Relaxed structures from a DFT study of interstitial O in amorphous Ga-Zn oxide (Ga:Zn = 2:1)

They can include metastable forms and reference structures, such as a clean host or a free molecule. Learned potentials proposed many of the starting structures, and made any amorphous part.

A periodic cell (Ga48O97Zn24, charge -2), relaxed in r2SCAN:
169
Lattice="12.7984 0 0 0 12.7984 0 0 0 12.7984" pbc="T T T"
Ga 6.661 0.569 0.042
Ga 12.505 4.723 0.147
O 7.618 9.267 0.125
O 0.527 0.504 0.179
O 10.392 1.408 0.44
O 6.617 4.21 0.406
O 8.985 6.58 0.828
Zn 12.565 7.882 0.841
O 5.141 11.004 0.799
Ga 9.744 12.506 0.784
O 9.66 4.065 0.928
Ga 3.487 1.458 1.004
O 5.374 1.52 1.056
Ga 4.491 7.492 1.071
Zn 2.942 4.589 1.188
Zn 7.174 5.952 1.188
O 7.899 12.638 1.232
O 12.306 3.112 1.257
Zn 9.068 8.531 1.347
Ga 6.443 9.896 1.436
O 12.063 5.995 1.54
O 10.963 8.956 1.51
O 2.388 2.798 1.653
Ga 10.556 2.713 1.755
Ga 6.062 3.078 1.843
O 2.892 0.082 2.007
O 3.82 6.111 2.049
Zn 1.016 12.606 2.022
Zn 10.229 5.664 2.127
O 0.767 10.684 2.05
O 7.744 2.563 2.199
O 5.571 8.456 2.25
O 1.062 7.842 2.349
Ga 11.737 10.448 2.282
O 10.738 11.985 2.255
Zn 4.009 11.45 2.365
Ga 0.834 2.741 2.65
O 7.556 10.455 2.793
O 4.779 3.74 2.956
O 6.683 5.752 3.007
Ga 7.222 12.256 2.959
O 0.2 1.108 3.186
Ga 0.426 6.287 3.186
O 8.683 7.943 3.218
O 3.382 9.815 3.172
Ga 1.496 9.405 3.256
O 0.552 4.387 3.421
O 10.266 2.208 3.455
O 5.449 12.288 3.462
Ga 4.906 5.69 3.552
Zn 11.226 0.516 3.727
Zn 10.576 8.39 3.833
Ga 8.453 2.287 3.857
O 9.58 5.287 3.933
Ga 8.06 6.378 4.041
Ga 4.808 8.969 3.992
O 12.11 9.793 3.973
O 8.128 0.445 4.157
O 11.758 6.917 4.178
O 4.554 7.278 4.624
Zn 7.91 9.446 4.589
O 2.337 2.962 4.708
Ga 4.137 3.196 4.652
O 1.583 6.212 4.754
Ga 4.636 0.025 5.006
O 2.834 12.502 4.986
O 1.748 9.216 5.111
O 9.744 9.62 5.08
O 6 9.792 5.142
O 5.194 1.813 5.239
O 7.809 3.296 5.189
Ga 10.905 5.678 5.215
Ga 1.149 4.412 5.284
O 4.582 4.878 5.276
O 10.624 12.351 5.377
Ga 11.331 10.52 5.517
O 7.437 6.901 5.63
Zn 1.888 1.239 5.664
Zn 8.674 12.366 5.785
O 12.106 4.525 5.894
Ga 1.564 7.623 5.934
Zn 2.004 11.019 5.864
O 0.138 1.772 6.1
O 0.11 11.519 6.13
Ga 6.819 2.319 6.309
Ga 4.367 6.431 6.291
Ga 11.87 0.39 6.587
O 10.179 6.754 6.607
O 7.932 10.799 6.731
O 5.083 12.282 6.707
Ga 6.015 10.705 6.89
O 7.784 0.874 6.978
Zn 11.726 3.163 7.149
O 1.827 4.457 7.08
Ga 8.363 6.578 7.119
O 2.902 7.119 7.135
O 10.56 1.666 7.232
O 0.292 7.291 7.254
O 11.532 9.7 7.27
O 2.869 1.603 7.438
Ga 11.402 7.876 7.501
O 5.824 2.911 7.711
O 5.519 6.405 7.733
Zn 4.71 1.22 7.768
O 4.877 9.368 7.767
O 2.013 10.571 7.816
Ga 0.135 10.8 8.07
Ga 9.128 1.212 8.222
Ga 2.058 3.027 8.17
O 8.105 5.138 8.208
Zn 1.547 6.058 8.168
O 7.858 8.001 8.279
O 12.253 12.544 8.31
Zn 6.137 4.687 8.439
Ga 5.965 8.018 8.502
Ga 8.328 11.054 8.536
O 0.261 2.721 8.777
Ga 3.406 9.993 8.837
O 6.527 11.2 8.798
O 10.869 4.304 8.882
O 9.467 12.378 9.014
O 8.43 2.477 9.304
O 10.886 7.629 9.265
Ga 9.12 4.163 9.387
Ga 0.119 0.979 9.457
Ga 9.187 8.216 9.62
O 5.179 1.028 9.732
O 2.756 3.406 9.855
Ga 12.334 4.089 9.914
O 0.792 5.514 9.894
O 8.89 9.973 9.948
O 12.6 10.493 9.92
O 2.503 8.758 9.969
O 1.748 0.548 10.111
Zn 6.645 2.36 10.112
Ga 5.582 12.043 10.09
O 6.091 4.227 10.311
O 5.554 8.172 10.283
O 4.106 10.983 10.267
Zn 10.872 11.803 10.393
Zn 3.434 1.714 10.471
Zn 12.311 7.014 10.541
O 11.626 0.803 10.732
O 3.765 5.991 10.783
Ga 3.801 7.782 10.883
O 8.623 7.259 11.043
Ga 1.039 9.636 10.982
O 8.862 4.45 11.227
Ga 2.453 4.719 11.154
O 12.438 3.326 11.565
Zn 8.198 10.754 11.65
O 6.69 12.031 11.554
O 11.381 5.78 11.736
Zn 6.897 7.886 11.656
Ga 5.278 4.924 11.764
O 0.243 8.236 11.817
Ga 1.773 12.643 11.805
O 7.512 1.899 11.91
Ga 9.591 5.973 11.964
O 1.944 10.841 12.037
O 3.395 0.719 12.125
O 9.915 11.465 12.118
Zn 3.869 10.504 12.235
Ga 12.045 1.652 12.326
O 3.863 3.921 12.364
O 3.729 8.514 12.576
Ga 8.259 3.37 12.667
O 1.485 5.157 12.687
O 5.792 6.616 12.716

A periodic cell (Ga48O97Zn24, charge -2), relaxed in HSE06:
169
Lattice="12.7984 0 0 0 12.7984 0 0 0 12.7984" pbc="T T T"
Ga 6.676 0.579 0.052
Ga 12.5 4.724 0.139
O 7.625 9.266 0.134
O 0.525 0.506 0.174
O 10.403 1.396 0.434
O 6.615 4.21 0.406
O 8.983 6.57 0.822
Zn 12.566 7.881 0.825
O 5.146 10.976 0.808
Ga 9.749 12.501 0.786
O 9.65 4.053 0.928
Ga 3.481 1.448 1.007
O 5.369 1.519 1.048
Ga 4.506 7.485 1.068
O 12.295 3.12 1.25
Zn 2.938 4.587 1.185
Zn 7.174 5.944 1.19
O 7.902 12.632 1.239
Zn 9.104 8.518 1.337
O 10.985 8.986 1.424
Ga 6.457 9.886 1.444
O 12.066 5.991 1.536
Ga 10.552 2.702 1.739
O 2.397 2.79 1.664
Ga 6.056 3.073 1.834
O 2.891 0.063 1.99
O 3.835 6.108 2.045
Zn 1.013 12.603 2.023
Zn 10.232 5.657 2.12
O 0.758 10.678 2.111
O 7.73 2.554 2.195
O 5.582 8.446 2.247
O 10.747 11.977 2.244
O 1.068 7.832 2.338
Ga 11.727 10.427 2.289
Zn 4.031 11.455 2.369
Ga 0.822 2.743 2.627
O 7.541 10.456 2.815
O 4.794 3.742 2.962
O 6.691 5.769 3.011
Ga 7.218 12.255 2.964
O 0.191 1.118 3.168
Ga 0.42 6.285 3.178
O 8.712 7.945 3.213
Ga 1.555 9.381 3.221
O 3.412 9.807 3.174
O 10.253 2.195 3.433
O 0.587 4.39 3.404
Ga 4.916 5.691 3.549
O 5.45 12.302 3.472
Zn 11.222 0.509 3.72
Ga 8.447 2.28 3.844
O 9.585 5.291 3.932
Zn 10.55 8.376 3.921
Ga 8.075 6.384 4.036
Ga 4.833 8.96 3.99
O 11.999 9.784 3.984
O 8.12 0.446 4.156
O 11.753 6.896 4.172
O 4.562 7.277 4.619
Zn 7.903 9.439 4.619
O 2.352 2.972 4.734
Ga 4.145 3.206 4.653
O 1.573 6.216 4.747
Ga 4.632 0.035 5.012
O 2.836 12.506 5.004
O 1.713 9.217 5.077
O 5.191 1.821 5.243
O 7.813 3.288 5.175
Ga 10.912 5.66 5.213
O 9.708 9.564 5.206
O 5.992 9.79 5.155
Ga 1.159 4.417 5.274
O 4.581 4.888 5.268
O 10.613 12.344 5.381
Ga 11.293 10.514 5.545
O 7.467 6.917 5.623
Zn 1.902 1.255 5.686
Zn 8.665 12.39 5.796
O 12.111 4.497 5.868
Ga 1.555 7.63 5.916
Zn 1.977 11.016 5.854
O 0.134 1.742 6.103
O 0.088 11.504 6.134
Ga 6.823 2.33 6.301
Ga 4.363 6.437 6.283
Ga 11.865 0.37 6.593
O 10.194 6.729 6.612
O 7.909 10.83 6.747
O 5.087 12.296 6.705
Ga 6.006 10.721 6.899
O 7.792 0.9 6.983
Zn 11.741 3.138 7.135
O 1.817 4.46 7.08
Ga 8.377 6.581 7.115
O 2.895 7.126 7.109
O 10.565 1.651 7.242
O 0.286 7.296 7.234
O 11.544 9.692 7.287
O 2.873 1.62 7.461
Ga 11.399 7.872 7.5
O 5.829 2.925 7.696
O 5.513 6.415 7.723
Zn 4.719 1.237 7.769
O 4.887 9.383 7.784
O 2.016 10.565 7.812
Ga 0.14 10.791 8.076
Ga 9.131 1.219 8.23
Ga 2.058 3.042 8.177
O 8.114 5.143 8.203
Zn 1.532 6.064 8.151
O 7.859 7.991 8.28
O 12.262 12.534 8.311
Zn 6.147 4.697 8.436
Ga 5.968 8.018 8.497
Ga 8.309 11.072 8.546
O 0.267 2.713 8.778
Ga 3.409 10.007 8.841
O 6.515 11.232 8.808
O 10.871 4.292 8.886
O 9.458 12.384 9.017
O 8.433 2.484 9.307
O 10.877 7.636 9.259
Ga 0.127 0.971 9.449
Ga 9.125 4.166 9.382
Ga 9.182 8.225 9.616
O 5.176 1.041 9.738
O 2.742 3.409 9.864
Ga 12.339 4.079 9.907
O 0.778 5.511 9.881
O 8.859 9.973 9.941
O 12.615 10.491 9.924
O 2.521 8.771 9.973
O 1.744 0.538 10.115
Zn 6.647 2.371 10.119
Ga 5.575 12.06 10.104
O 6.089 4.237 10.311
O 5.559 8.164 10.278
O 4.108 10.992 10.271
Zn 10.865 11.816 10.398
Zn 3.419 1.706 10.461
Zn 12.306 7.009 10.538
O 11.64 0.802 10.725
O 3.762 5.997 10.782
Ga 3.81 7.784 10.88
O 8.632 7.271 11.043
Ga 1.047 9.636 10.983
O 8.861 4.462 11.222
Ga 2.461 4.722 11.157
O 12.419 3.327 11.561
O 6.68 12.045 11.566
O 11.375 5.788 11.745
Zn 6.903 7.889 11.656
Zn 8.189 10.759 11.654
Ga 5.277 4.934 11.758
O 0.267 8.225 11.8
Ga 1.771 12.64 11.809
O 7.514 1.908 11.918
Ga 9.588 5.981 11.957
O 1.942 10.841 12.044
O 3.377 0.733 12.126
O 9.902 11.476 12.112
Zn 3.869 10.492 12.237
Ga 12.046 1.648 12.316
O 3.867 3.941 12.363
O 3.743 8.501 12.574
Ga 8.254 3.386 12.658
O 1.48 5.139 12.678
O 5.799 6.614 12.71
